Relaxed structures from a DFT study of the ligand transfer Cl* + Hacac → acac* + HCl, which hands acac to a top Zn atom (originally bonded to 4 Cl) on δ-ZnCl2(100)

They can include metastable forms and reference structures, such as a clean host or a free molecule. Learned potentials proposed many of the starting structures, and made any amorphous part.

A slab (C5Cl48H8O2Zn24), relaxed in r2SCAN+rVV10 with the first 25 atoms held:
87
Lattice="14.2558 0 0 6.3256 12.7756 0 0 0 27.5" pbc="T T F"
Cl 6.195 4.799 6
Cl 2.006 2.344 6.452
Cl 12.91 4.214 7.251
Cl 17.442 6.959 7.283
Cl 15.6 10.086 7.442
Zn 5.166 5.854 7.519
Cl 10.482 6.869 7.508
Cl 8.412 10.094 7.647
Cl 7.174 0.684 7.755
Zn 14.795 3.113 7.763
Cl 14.066 0.387 8.644
Zn 17.054 8.763 8.643
Zn 15.07 12.024 8.581
Zn 12.102 5.801 8.713
Zn 9.831 8.683 8.748
Cl 10.554 0.621 8.873
Cl 4.771 3.65 9.021
Cl 8.427 3.988 9.052
Cl 6.236 7.026 9.148
Cl 18.858 10.069 9.106
Zn 7.963 11.846 9.054
Zn 6.776 2.445 9.185
Cl 13.71 7.322 9.242
Cl 11.514 10.148 9.256
Cl 3.399 0.429 9.473
Zn 18.572 12.204 9.759
Cl 15.348 3.517 9.913
Zn 3.106 2.535 10.235
Zn 7.904 5.889 10.192
Zn 13.25 9.261 10.389
Cl 11.502 4.54 10.523
Cl 16.617 7.681 10.63
Cl 14.707 11.046 10.587
Cl 9.354 7.569 10.697
Cl 7.586 10.669 10.97
Cl 6.273 1.272 11.056
Cl 18.691 12.612 12.002
Cl 7.084 5.123 12.19
Cl 9.399 2.252 12.337
Cl 5.502 8.428 12.287
Cl 3.56 3.036 12.422
Cl 14.55 5.606 12.367
Zn 12.38 5.017 12.559
Zn 17.531 8.173 12.634
Cl 13.417 8.927 12.632
Cl 10.861 11.653 12.774
Zn 8.659 11.328 12.871
Zn 7.314 1.622 13.021
Cl 1.126 0.406 13.437
Cl 16.501 9.992 13.516
Cl 10.995 6.476 13.627
Cl 12.616 3.14 13.834
Zn 18.111 11.522 13.924
Cl 13.887 12.347 13.937
Zn 2.66 1.906 14.183
Cl 3.237 6.519 14.202
Cl 8.567 9.455 14.195
Zn 10.535 2.383 14.279
Zn 6.468 8.653 14.305
Zn 7.561 4.828 14.402
Zn 15.443 5.551 14.443
Zn 12.465 7.998 14.455
Cl 6.31 2.905 14.604
Zn 11.859 11.872 14.99
Cl 10.887 0.38 15.31
Cl 5.329 10.416 15.288
Cl 15.855 3.546 15.433
Cl 9.432 4.018 15.488
Cl 6.752 6.676 15.483
Cl 3.88 0.676 15.66
Cl 14.045 6.87 15.706
Cl 11.661 9.653 15.758
H 14.723 10.81 16.003
O 12.746 12.476 16.792
C 14.65 11.044 17.067
H 6.03 1.212 17.317
C 13.923 12.332 17.261
H 14.072 10.239 17.527
H 15.648 11.074 17.497
O 6.319 2.023 17.825
C 8.199 0.608 17.987
C 7.546 1.8 18.229
H 8.159 3.815 18.322
H 9.204 0.482 18.36
C 8.153 2.933 18.966
H 9.168 2.711 19.282
H 7.537 3.174 19.835

A slab (C5Cl48H8O2Zn24), relaxed in r2SCAN+rVV10 with the first 25 atoms held:
87
Lattice="14.2558 0 0 6.3256 12.7756 0 0 0 27.5" pbc="T T F"
Cl 6.195 4.799 6
Cl 2.006 2.344 6.452
Cl 12.91 4.214 7.251
Cl 17.442 6.959 7.283
Cl 15.6 10.086 7.442
Zn 5.166 5.854 7.519
Cl 10.482 6.869 7.508
Cl 8.412 10.094 7.647
Cl 7.174 0.684 7.755
Zn 14.795 3.113 7.763
Cl 14.066 0.387 8.644
Zn 17.054 8.763 8.643
Zn 15.07 12.024 8.581
Zn 12.102 5.801 8.713
Zn 9.831 8.683 8.748
Cl 10.554 0.621 8.873
Cl 4.771 3.65 9.021
Cl 8.427 3.988 9.052
Cl 6.236 7.026 9.148
Cl 18.858 10.069 9.106
Zn 7.963 11.846 9.054
Zn 6.776 2.445 9.185
Cl 13.71 7.322 9.242
Cl 11.514 10.148 9.256
Cl 3.399 0.429 9.473
Zn 18.573 12.204 9.756
Cl 15.349 3.522 9.909
Zn 3.103 2.533 10.231
Zn 7.918 5.898 10.176
Zn 13.246 9.257 10.4
Cl 11.498 4.517 10.501
Cl 16.59 7.711 10.637
Cl 14.693 11.057 10.592
Cl 9.357 7.582 10.692
Cl 7.575 10.689 10.977
Cl 6.286 1.267 11.071
Cl 18.736 12.629 11.991
Cl 7.117 5.162 12.184
Cl 5.452 8.433 12.271
Cl 9.381 2.196 12.363
Cl 3.528 3.001 12.43
Cl 14.549 5.613 12.352
Zn 12.383 5.005 12.53
Cl 13.413 8.951 12.648
Zn 17.48 8.216 12.65
Cl 10.846 11.709 12.832
Zn 8.653 11.312 12.884
Zn 7.288 1.595 13.064
Cl 16.491 10.056 13.533
Cl 1.129 0.356 13.566
Cl 10.97 6.455 13.56
Cl 12.628 3.14 13.811
Zn 18.141 11.55 13.909
Cl 8.556 9.385 14.117
Zn 2.676 1.882 14.225
Cl 17.432 6.58 14.238
Cl 13.846 12.417 14.18
Zn 10.549 2.393 14.28
Zn 6.447 8.627 14.276
Zn 7.593 4.86 14.392
Zn 15.408 5.54 14.444
Zn 12.442 7.958 14.432
Cl 6.258 2.988 14.549
Zn 11.775 11.851 15.091
Cl 10.964 0.404 15.319
Cl 5.352 10.415 15.269
Cl 15.87 3.547 15.443
Cl 9.43 4.014 15.485
Cl 6.72 6.677 15.479
Cl 13.949 6.779 15.705
Cl 11.511 9.573 15.692
Cl 3.939 0.742 15.752
H 6.617 1.831 16.881
H 17.097 10.131 16.861
H 13.617 10.532 16.907
O 14.51 10.091 17.023
O 12.732 11.896 16.985
C 13.559 12.695 17.539
C 15.3 10.988 17.558
C 6.807 1.316 17.826
C 16.682 10.514 17.796
C 14.86 12.262 17.864
H 17.321 11.305 18.18
H 9.228 0.181 18.315
H 5.859 1.302 18.368
H 7.556 1.868 18.389
H 16.665 9.677 18.498

A slab (C5Cl48H8O2Zn24), relaxed in r2SCAN+rVV10 with the first 25 atoms held:
87
Lattice="14.2558 0 0 6.3256 12.7756 0 0 0 27.5" pbc="T T F"
Cl 6.195 4.799 6
Cl 2.006 2.344 6.452
Cl 12.91 4.214 7.251
Cl 17.442 6.959 7.283
Cl 15.6 10.086 7.442
Zn 5.166 5.854 7.519
Cl 10.482 6.869 7.508
Cl 8.412 10.094 7.647
Cl 7.174 0.684 7.755
Zn 14.795 3.113 7.763
Cl 14.066 0.387 8.644
Zn 17.054 8.763 8.643
Zn 15.07 12.024 8.581
Zn 12.102 5.801 8.713
Zn 9.831 8.683 8.748
Cl 10.554 0.621 8.873
Cl 4.771 3.65 9.021
Cl 8.427 3.988 9.052
Cl 6.236 7.026 9.148
Cl 18.858 10.069 9.106
Zn 7.963 11.846 9.054
Zn 6.776 2.445 9.185
Cl 13.71 7.322 9.242
Cl 11.514 10.148 9.256
Cl 3.399 0.429 9.473
Zn 18.574 12.205 9.76
Cl 15.35 3.522 9.912
Zn 3.104 2.537 10.23
Zn 7.911 5.894 10.187
Zn 13.249 9.255 10.4
Cl 11.507 4.534 10.518
Cl 16.597 7.705 10.636
Cl 14.692 11.057 10.591
Cl 9.354 7.581 10.695
Cl 7.499 10.663 10.94
Cl 6.312 1.277 11.09
Cl 18.733 12.631 11.99
Cl 7.126 5.126 12.19
Cl 5.465 8.396 12.276
Cl 9.388 2.164 12.387
Cl 3.566 3.005 12.42
Cl 14.572 5.619 12.372
Zn 12.398 5.03 12.546
Cl 10.796 11.626 12.572
Zn 17.49 8.204 12.652
Cl 13.42 8.971 12.653
Zn 8.59 11.285 12.825
Zn 7.297 1.596 13.102
Cl 1.151 0.37 13.51
Cl 16.502 10.047 13.523
Cl 11.018 6.494 13.596
Cl 12.646 3.15 13.808
Zn 18.139 11.548 13.915
Cl 8.566 9.393 14.094
Zn 2.714 1.868 14.203
Cl 17.457 6.572 14.246
Cl 13.796 12.402 14.233
Zn 10.571 2.404 14.294
Zn 6.452 8.627 14.281
Zn 7.6 4.859 14.409
Zn 15.437 5.529 14.466
Zn 12.513 7.981 14.479
Cl 6.286 2.979 14.606
Zn 11.673 11.738 14.727
Cl 5.388 10.435 15.245
Cl 10.968 0.405 15.311
Cl 15.922 3.519 15.439
Cl 9.461 4.036 15.482
Cl 6.747 6.687 15.487
Cl 4.014 0.621 15.63
Cl 14.009 6.796 15.733
Cl 11.524 9.648 15.659
H 16.957 9.727 16.701
H 6.566 1.751 17.129
O 14.435 10.105 17.053
H 13.295 10.977 17.126
O 12.804 11.896 17.278
C 15.341 10.872 17.47
C 16.734 10.335 17.578
H 17.478 11.122 17.69
C 13.764 12.691 17.713
C 15.046 12.216 17.846
C 7.022 1.306 18.017
H 9.505 0.097 18.192
H 7.865 1.914 18.336
H 16.788 9.675 18.448
H 6.257 1.299 18.797

A slab (C5Cl47H7O2Zn24), relaxed in r2SCAN+rVV10 with the first 25 atoms held:
85
Lattice="14.2558 0 0 6.3256 12.7756 0 0 0 27.5" pbc="T T F"
Cl 6.195 4.799 6
Cl 2.006 2.344 6.452
Cl 12.91 4.214 7.251
Cl 17.442 6.959 7.283
Cl 15.6 10.086 7.442
Zn 5.166 5.854 7.519
Cl 10.482 6.869 7.508
Cl 8.412 10.094 7.647
Cl 7.174 0.684 7.755
Zn 14.795 3.113 7.763
Cl 14.066 0.387 8.644
Zn 17.054 8.763 8.643
Zn 15.07 12.024 8.581
Zn 12.102 5.801 8.713
Zn 9.831 8.683 8.748
Cl 10.554 0.621 8.873
Cl 4.771 3.65 9.021
Cl 8.427 3.988 9.052
Cl 6.236 7.026 9.148
Cl 18.858 10.069 9.106
Zn 7.963 11.846 9.054
Zn 6.776 2.445 9.185
Cl 13.71 7.322 9.242
Cl 11.514 10.148 9.256
Cl 3.399 0.429 9.473
Zn 18.574 12.208 9.766
Cl 15.329 3.488 9.912
Zn 3.106 2.544 10.226
Zn 7.914 5.897 10.183
Zn 13.268 9.275 10.363
Cl 11.477 4.598 10.556
Cl 16.627 7.69 10.634
Cl 14.65 11.117 10.594
Cl 9.356 7.586 10.695
Cl 7.542 10.618 10.928
Cl 6.267 1.311 11.135
Cl 18.781 12.696 11.985
Cl 7.12 5.175 12.193
Cl 14.606 5.53 12.347
Cl 5.462 8.427 12.312
Cl 9.311 2.114 12.443
Cl 3.572 3.192 12.366
Cl 13.704 8.796 12.536
Zn 12.385 5.115 12.576
Zn 17.475 8.276 12.642
Cl 10.913 11.297 12.63
Zn 8.66 11.245 12.795
Zn 7.2 1.597 13.196
Cl 1.29 0.422 13.286
Cl 16.53 10.175 13.44
Cl 11.109 6.71 13.597
Cl 12.592 3.207 13.806
Zn 18.158 11.659 13.924
Zn 2.773 1.952 14.097
Cl 8.563 9.431 14.182
Zn 10.519 2.459 14.306
Cl 17.364 6.722 14.322
Zn 6.432 8.694 14.321
Zn 7.598 4.942 14.411
Zn 15.475 5.452 14.423
Zn 12.794 7.995 14.436
Cl 13.659 12.457 14.413
Cl 6.313 3.084 14.678
Zn 11.557 11.49 14.818
Cl 10.934 0.466 15.348
Cl 5.363 10.509 15.272
Cl 15.93 3.487 15.424
Cl 9.519 4.206 15.426
O 12.709 9.692 15.374
Cl 4.114 0.81 15.456
Cl 6.71 6.748 15.515
Cl 13.912 6.496 15.759
H 15.064 8.883 16.155
H 15.17 10.628 16.3
O 10.504 10.814 16.346
C 13.224 9.909 16.569
C 14.695 9.736 16.722
C 11.059 10.644 17.467
C 12.44 10.352 17.611
H 14.989 9.646 17.766
H 9.284 10.206 18.53
H 12.89 10.444 18.59
C 10.19 10.796 18.673
H 9.876 11.84 18.747
H 10.689 10.5 19.592
